[r²SCAN+rVV10] a-Al2O3 slab with 7.2 surface OH per nm², reaction O-H* + SiHCl3 → O-SiCl3* + H2, slab cell with a surface area of 1.11 nm² (remark: one patch of a glass that a learned potential made; other bonds change too; the slab has a lower form): lower bound on the imaginary frequency of the transition state = 515 cm^-1
[r²SCAN+rVV10] bare Co(0001), reaction Ru(acac)2(CO)2 → Ru(acac)(CO)2* + acac* (Ru(acac)2(CO)2 = bis(acetylacetonato)dicarbonylruthenium), 1.47 nm² cell: lower bound on the imaginary frequency of the transition state = 90 cm^-1
[r²SCAN+rVV10] clean tungsten (110) surface, reaction C6H6N* + H2O → aniline + OH* at a full inhibitor layer of aniline (bound by aniline → C6H6N* + ½ H2; 2.7 per nm²), slab cell with a surface area of 1.48 nm²: lower bound on the imaginary frequency of the transition state = 862 cm^-1, ZPE correction to the transition-state energy, relative to the separated reactants = 0.01 eV
[r²SCAN+rVV10] methylated amorphous SiO2 (a model of SiOCH), with 2.8 Si-CH3 and 1.4 OH per nm², carrying the product of O-H* + MoCp2H2 → O-MoH2(C5H5)* + CpH, reaction MoH2(C5H5)* + H2 → MoH3* + CpH, slab cell with a surface area of 1.45 nm² (remark: an unconfirmed saddle; one patch of a glass that a learned potential made; the slab may have a lower form): lower bound on the imaginary frequency of the transition state = 696 cm^-1, ZPE correction to the transition-state energy, relative to the separated reactants = 0.14 eV